DFT results

## V2ScCs3O8 (P-3m1, #164), neutral Vac_{Cs} (12-fold site), 28-atom cell
vdW-DF-cx results
total magnetization of the cell: 0.999 μB
max. atomic spin moment m_s: 0.098 μB

## Ge2N2O (Cmc21, #36), neutral V_{N}, 30-atom cell
PBEsol results
total magnetization of the cell: 1 μB
max. atomic spin moment m_s: 0.108 μB

## NbKO3 (Pm, #6), neutral V_{Nb}, 30-atom cell
MS2 results
total magnetization of the cell: 1 μB
max. atomic spin moment m_s: 0.810 μB

## ordered ZnS0.5Se0.5 (R3m, #160), neutral V_{Zn} (next to 3 S and 1 Se), 28-atom cell
r2SCAN results
remark: doubtful: the moment doesn't fit the electron count, so bands are partly filled on this k-mesh
total magnetization of the cell: 0.591 μB
max. atomic spin moment m_s: 0.098 μB

## ordered WSe0.25Te1.75 (Cm, #8), As_{Te} (site 6 of 7), 1 in 14
rVV10 results
remark: doubtful
total magnetization of the cell: 0.161 μB
max. atomic spin moment m_s: 0.023 μB

## AlInPSb (Pmm2), neutral Al vacancy, 32-atom cell
PBEsol results
remark: doubtful: the moment doesn't fit the electron count, so bands are partly filled on this k-mesh
total magnetization of the cell: 0.597 μB
max. atomic spin moment m_s: 0.051 μB

## HfNBr, S_{Br} in a sheet, 1 in 8
PBEsol results
remark: doubtful
total magnetization of the cell: 0.251 μB
max. atomic spin moment m_s: 0.070 μB

## ordered Ge0.75Si0.25 (P3m1, #156), neutral V_{Ge} (site 3 of 6), 32-atom cell
PBEsol results
remark: doubtful: the moment doesn't fit the electron count, so bands are partly filled on this k-mesh
total magnetization of the cell: 0.555 μB
max. atomic spin moment m_s: 0.078 μB

## ordered Sn0.75Ge0.25O2 (Immm, #71), neutral V_{Sn} (site 2 of 2), 24-atom cell
PBE results
total magnetization of the cell: 3.986 μB
max. atomic spin moment m_s: 0.510 μB

## rutile-type ZrO2, Bi_{Zr}, 1 in 8
PBEsol results
remark: doubtful
total magnetization of the cell: 0.499 μB
max. atomic spin moment m_s: 0.060 μB

## ordered AlP0.2As0.6Sb0.2 (Cm, #8), neutral V_{As} (site 3 of 3), 30-atom cell
PBE results
remark: doubtful
total magnetization of the cell: 0.090 μB
max. atomic spin moment m_s: 0.013 μB

## ordered In0.5GaAl0.5O3 (R3, #146), neutral V_{Ga} (site 1 of 2), 40-atom cell
PBE results
total magnetization of the cell: 2.999 μB
max. atomic spin moment m_s: 0.343 μB